Crystal; Theory; Remark; log10 of the maximum achievable doping in cm⁻³
Si with 5% Ge, doped with 10^18.5 cm⁻³ B, grown at 900 °C; VASP (PBEsol); in holes, at the solubility limit; 19.68
zinc-doped GaAs with a dopant concentration of 10^20.44 cm⁻³, annealed at 550 °C after growth at 1000 °C, an anion share of 0.55 and a hydrogen partial pressure of 10^−1 bar; our DFT code (r2SCAN); in holes, at the solubility limit; 20.77
CdTe doped to 10^17.75 cm⁻³ with lithium and grown at 1000 °C with the anion chemical potential a fraction 0.2 of the way from the anion-poor to the anion-rich limit; our DFT code (r2SCAN); in holes, at the solubility limit; 18.86
BAs doped to 10^18.4 cm⁻³ with beryllium and grown at 900 °C with the anion chemical potential a fraction 1 of the way from the anion-poor to the anion-rich limit; our DFT code (r2SCAN); in holes, at the solubility limit; 19.52
gallium-doped germanium with a dopant concentration of 10^20.35 cm⁻³, grown at 400 °C under a hydrogen partial pressure of 10^−1 bar and subsequently annealed at 300 °C; HSE (25% exact exchange in Si, 33% in Ge) defect energies in mass action; in holes, at the solubility limit; 20.21
CuInSe2 with Zn impurities at 10^18 cm⁻³, obtained under growth conditions of T = 950 °C, anion share 0.8 and Cu share 0.5; VASP (PBEsol); in holes, at the solubility limit; 20.86
silicon-doped AlGaN alloy (33% Al, doping level 10^19.5 cm^-3, growth conditions T = 900 °C and Δμ(N) = −1 eV); our DFT code (r2SCAN, Freysoldt); the most electrons that any dose of the donor gives; 19.78
(Be, O)-codoped c-BN (N_Be = 10^17.9 cm⁻³, N_O = 10^16.95 cm⁻³, T_growth = 1300 °C, anion share = 0.9); our DFT code (r2SCAN); in holes, at the solubility limit; 18.20